DFT results

Crystal, Space group, Method, Remark, DOS near EF (about ±0.4 eV) [states/eV per atom]
W₃Mo₅N₈, #12, PW91, "doubtful: the cells may differ in a second way, such as a distortion that only some of them made, so their differences needn't come from the stated change", 0.445
Si₈C₅Ge₃, #8, LAK, -, 0.074